Fe3CrO6 [C2] by r²SCAN linear response => magnon stiffness (linear response) 574 meV Å²